Calculated properties

HfNiRhGa (F-43m, cubic) was studied in DFT-r2SCAN, where its L* equals 69, its CIELAB a* (+ red, − green) equals 4, its CIE b* equals -7 and its C* (CIELAB color) equals 8.
Within r2SCAN+rVV10, C26H32B2N2P2 (P-1) is found to have a ΔE_f of -0.04 eV per atom.
Mg3Rh8B6 (Fmmm) was studied in DFT-r2SCAN, where its ΔE_f equals -0.49 eV per atom.
Within DFT-r2SCAN, Mn3Zn (P4/mmm, tetragonal) is found to have a resistivity × MFP, worst axis of 14.3 ×10⁻¹⁶ Ω m² and a degree of transport spin polarisation of 18 %.
Within r2SCAN+U+rVV10, Be2CoBr6 (C2/c) is found to have a number of electrons in occupied 3d states per Co atom of 7.3, a Co 3d-band center vs. VBM (occupied states) of -3.34 eV, a number of electrons in occupied 4p states per Br atom of 5.3 and a Br 4p-band center vs. VBM (occupied states) of -1.80 eV.
Within DFT-r2SCAN, Ba3In2 (P43212, tetragonal) is found to have a volume per atom of 42.2 A^3/atom.
Within r2SCAN+rVV10, C14H18BrF2NO3 (P21) is found to have a calculated smallest direct gap of 4.46 eV.
Within DFT-r2SCAN, CrMnRhGa (F-43m, cubic) is found to have a volume per atom of 13.8 A^3/atom.
Within r2SCAN+SOC, CsKCaI4 (I4mm, tetragonal) is found to have a r2SCAN E_g w/ SOC of 3.88 eV.
Within r2SCAN+rVV10, Cs6ReP4 (P63mc, hexagonal) is found to have a number of electrons in occupied 5p states per Cs atom of 5.9, an E_F-referenced center of mass of the occupied Cs 5p partial DOS of -10.54 eV, a number of electrons in occupied 5d states per Re atom of 5.8, an E_F-referenced center of mass of the occupied Re 5d partial DOS of -3.92 eV, a number of electrons in occupied 3p states per P atom of 4.2 and an E_F-referenced center of mass of the occupied P 3p partial DOS of -2.64 eV.
CaPtZnGa2 (Imm2) was studied in DFT-r2SCAN, where its number of electrons in occupied 5d states per Pt atom equals 9.2, its E_F-referenced center of mass of the occupied Pt 5d partial DOS equals -3.44 eV, its number of electrons in occupied 3d states per Zn atom equals 10, its E_F-referenced center of mass of the occupied Zn 3d partial DOS equals -7.43 eV, its number of electrons in occupied 4s states per Ga atom equals 1.3 and its E_F-referenced center of mass of the occupied Ga 4s partial DOS equals -6.59 eV.
Co3Ti3Te2O16 (Cm, monoclinic) was studied in r2SCAN+U shifted to the HSE06 gap, where its refractive index at 21° from [001] at a wavelength of 589 nm equals 2.17, its refractive index n at 22° from [100] (λ = 589 nm) equals 2.46 and its n(589 nm, E nearly ⊥ ac) equals 2.59.
Sc4Rh2Au (R-3m, rhombohedral) was studied in DFT-r2SCAN, where its number of electrons in occupied 3d states per Sc atom equals 1.8, its E_F-referenced center of mass of the occupied Sc 3d partial DOS equals -2.05 eV, its number of electrons in occupied 4d states per Rh atom equals 8.5, its E_F-referenced center of mass of the occupied Rh 4d partial DOS equals -2.76 eV, its number of electrons in occupied 5d states per Au atom equals 9.5 and its E_F-referenced center of mass of the occupied Au 5d partial DOS equals -5.66 eV.
Rb2PbPuTe4 (P2/m) was studied in r2SCAN+rVV10, where its ΔE_f equals -1.08 eV per atom.
Within r2SCAN+rVV10, ZrTeSe (P3m1) is found to have a mean Zr Bader volume of 14.2 Å3, a mean Te Bader volume of 38.2 Å3 and a mean Se Bader volume of 32.7 Å3.
RbHg2InI4 (P1, triclinic) was studied in r2SCAN+rVV10, where its volume per atom equals 41.9 A^3/atom.
Within r2SCAN+U shifted to the HSE06 gap, La2AlCrO6 (C2/m, monoclinic) is found to have a long-wavelength limit of the optical refractive index n_∞ of 2.09, an electronic part of the relative permittivity (ε_el) of 4.37, a n(589 nm) of 2.13, a long-wavelength refractive-index anisotropy of 0.029, a refractive-index anisotropy at 589 nm of 0.031 and an Abbe coefficient of 41.
Ta2Nb2C3 (C2/m, monoclinic) was studied in DFT-r2SCAN, where its tantalum 5d density of states at the Fermi energy per eV per tantalum atom equals 0.57, its niobium 4d density of states at the Fermi energy per eV per niobium atom equals 0.57 and its carbon 2p density of states at the Fermi energy per eV per carbon atom equals 0.10.
Nb14RhPt (Cmmm, orthorhombic) was studied in DFT-r2SCAN, where its DOS(E_F) (with SOC) equals 0.82 per eV per atom and its binding energy per atom relative to free atoms (SOC included) equals 6.39 eV per atom.
Within DFT-r2SCAN, PuTaN3 (Pnma, orthorhombic) is found to have an E_hull of 0.0 meV per atom, an energy of cohesion of 6.55 eV per atom, a density ρ of 12.48 g/cm³ and an E_form (SOC) of -1.457 eV per atom.
Within r2SCAN+rVV10, CeOBr2 (P21/m) is found to have an E_hull of 0.0 meV per atom, an energy of cohesion of 5.07 eV per atom and a density ρ of 5.31 g/cm³.
Zn2PdF6 (P-31m, trigonal) was studied in DFT-r2SCAN, where its m_n* parallel to the (001) plane equals 19 m0 and its effective mass of electrons along the crystallographic c axis equals 40 m0.
Within DFT-HSE06, Sr4Ta3VO12 (Im-3m) is found to have a max abs(m) in V atomic spheres of 1.96 μB.
Within DFT-r2SCAN, Au8GaGe2 (P2/m, monoclinic) is found to have a resistivity × MFP, worst axis of 14.7 ×10⁻¹⁶ Ω m².